Computed values

hydrogenated amorphous silicon carbonitride (SiCN:H) with 39% H (modelled as Si36N22C28H54), reaction Si-H + H2O → Si-OH + H2 of one molecule with one Si-H bond, at one 1.49 Å bond picked as typical, with the attacked Si bonded to 1 H and 3 C, and the leaving H to 1 Si | r²SCAN+rVV10 (remark: not checked against measurements; the glass is a bond-switching model) | ΔE(free molecule + empty glass → pre-reaction complex) -0.36 eV
PSG with a 1:8 P:Si atomic ratio (modeled as Si32P4O74), reaction Si-O + NH3 → Si-NH2 + H-O of one molecule with one Si-O bond, attack at the Si of one SiO4 unit, 1.61 Å bond taken as typical, leaving O shared by 2 Si with a bridging angle of 156° | PBE0-D3(BJ) on r²SCAN+rVV10 geometries (remark: not checked against measurements; the glass is a bond-switching model) | ΔE(free molecule + empty glass → pre-reaction complex) -0.14 eV
a-SiO2 (1 OH per 6 Si, Si36O75H6 supercell), reaction Si-O + HCl → Si-Cl + H-O of one molecule with one Si-O bond, attack at the Si of one SiO4 unit, 1.6 Å bond taken as typical, leaving O shared by 2 Si with a bridging angle of 150° | r²SCAN+rVV10 (remark: not checked against measurements; the glass is a bond-switching model) | ΔE(free molecule + empty glass → pre-reaction complex) -0.43 eV
amorphous SiBCN containing 8 atomic percent hydrogen (modeled as Si28B24N54C8H10), reaction B-N + HF → B-F + H-N of one molecule with one B-N bond, at one 1.44 Å bond picked for a low transition state, with the attacked B bonded to 3 N, and the leaving N to 1 H, 1 B and 1 Si at angles of 116° and 118° to the bond | r²SCAN+rVV10 (remark: not checked against measurements; the glass is a bond-switching model; this glass's gap and easiest reactions may be those of defects) | ΔE(free molecule + empty glass → pre-reaction complex) -0.69 eV
hydrogenated amorphous silicon nitride (a-SiN:H, 20 at.% H, Si44N62H26 supercell), reaction Si-N + CH3OH → Si-OCH3 + H-N of one molecule with one Si-N bond, at one 1.79 Å bond picked for a low transition state, with the attacked Si bonded to 1 H and 3 N, and the leaving N to 1 H and 2 Si at angles of 119° and 126° to the bond | PBE0-D3(BJ) on r²SCAN+rVV10 geometries (remark: not checked against measurements; the glass is a bond-switching model; includes a lasting rearrangement of the glass) | ΔE(free molecule + empty glass → pre-reaction complex) -0.34 eV
Si40C44H60 model of a-SiC:H at 42 at% H, reaction Si-C + NH3 → Si-NH2 + H-C of one molecule with one Si-C bond, at one 1.91 Å bond picked for a low transition state and for a low product, with the attacked Si bonded to 1 H and 3 C, and the leaving C to 1 H and 3 Si at angles of 101°, 103° and 131° to the bond | r²SCAN+rVV10 (remark: not checked against measurements; the glass is a bond-switching model) | ΔE(free molecule + empty glass → pre-reaction complex) 0.02 eV
glassy Al2SiO5, reaction Si-O + HF → Si-F + H-O of one molecule with one Si-O bond, reaction at Si in 4-fold O coordination, cleaving a representative 1.7 Å bond to O that is linked to 2 Si and 1 Al at 92° and 139° to the cleaved bond | PBE0-D3(BJ) on r²SCAN+rVV10 geometries (remark: not checked against measurements; a learned potential made the glass; other bonds change too; the search is unsure in glasses with a metal; includes a lasting rearrangement of the glass) | ΔE(free molecule + empty glass → pre-reaction complex) -0.15 eV
fluorosilicate glass (SiOF) with 7 atomic percent fluorine (model composition Si36F8O68), reaction Si-O + HCl → Si-Cl + H-O of one molecule with one Si-O bond, attack at the Si of one SiO4 unit, 1.62 Å bond taken as typical, leaving O shared by 2 Si with a bridging angle of 142° | rev-vdW-DF2 on r²SCAN+rVV10 geometries (remark: not checked against measurements; the glass is a bond-switching model) | ΔE(free molecule + empty glass → pre-reaction complex) -0.44 eV
amorphous SiO2, reaction Si-O + H2O → Si-OH + H-O of one molecule with one Si-O bond, at one 1.61 Å bond picked for a low transition state, with the attacked Si bonded to 4 O, and the leaving O to 2 Si at an angle of 132° to the bond | r²SCAN on r²SCAN+rVV10 geometries (remark: not checked against measurements; a learned potential made the glass) | ΔE(free molecule + empty glass → pre-reaction complex) -0.24 eV
OSG (SiCOH) with a Si-CH2-Si to Si-O-Si ratio of 1:3 (Si32C16O48H32 cell), reaction Si-C + HCl → Si-Cl + H-C of one molecule with one Si-C bond, one bond selected for low ETS, r = 1.87 Å, θ(Si–C–X) = 108°/108°/120°, nearest neighbors of attacked Si: 2 O and 2 C, of leaving C: 2 H and 2 Si | r²SCAN on r²SCAN+rVV10 geometries (remark: not checked against measurements; the glass is a bond-switching model) | ΔE(free molecule + empty glass → pre-reaction complex) -0.09 eV
amorphous GeS2, reaction Ge-S + HF → Ge-F + H-S of one molecule with one Ge-S bond, at one 2.35 Å bond picked for a low transition state, with the attacked Ge bonded to 2 S, and the leaving S to 2 Ge at an angle of 83° to the bond | rev-vdW-DF2 on r²SCAN+rVV10 geometries (remark: not checked against measurements; a learned potential made the glass) | ΔE(free molecule + empty glass → pre-reaction complex) -0.21 eV
methylated silica glass (SiCOH) with three Si atoms for every two methyl groups (simulation cell Si27C18O45H54), reaction Si-CH3 + H2S → Si-SH + CH4 of one molecule with one Si-CH3 bond, for one representative 1.85 Å Si–C bond, attacked Si coordinated by 3 O and 1 C, leaving C by 3 H and 1 Si, at 108°, 112° and 113° to the breaking bond | PBE0-D3(BJ) on r²SCAN+rVV10 geometries (remark: not checked against measurements; the glass is a bond-switching model) | ΔE(free molecule + empty glass → pre-reaction complex) -0.32 eV